Computed values

crystal & symmetry & system & functional & remark & result \\
\hline
Bi2As4SeTe8 & Cm & - & r2SCAN+D3(BJ) & - & reciprocal of the direction-averaged inverse hole effective mass 0.209 mₑ \\
Li2ZrMoO4 & P-6m2 & - & PBE & - & D(E) averaged from about 0.2 eV below to about 0.2 eV above E$_{F}$ 0.613 states/eV per atom \\
Na$_{2}$MgSe$_{2}$ & Ibam, no. 72 & -2.4% uniaxial strain along [001] & PBEsol & without LO-TO splitting & maximum zone-center phonon frequency (no LO-TO splitting) 369 cm-1 \\
PtSTe & F$\bar{4}$3m, no. 216 & - & PET-MAD-S 1.6 (machine-learned potential) & - & ΔE$_{f}$ -0.4 eV/atom \\